Simulation summary

monoclinic Ti2PtPdSi4 (Pm) (ε_[010] = +2%, uniaxial) was studied in r²SCAN, where its computed VBM–CBM gap equals 0.00 eV.
trigonal InGaN2 (P3m1) (ε_[0001] = +2.4%, uniaxial) was studied in PBEsol, where its a equals 3.335 Å, its c-axis length equals 5.633 Å, its D_calc equals 6.507 g/cm³, its average nearest-neighbour interatomic distance equals 2.005 Å, its shortest N–neighbor distance in the first coordination shell equals 1.941 Å and its d_max from N to its first coordination shell equals 2.197 Å.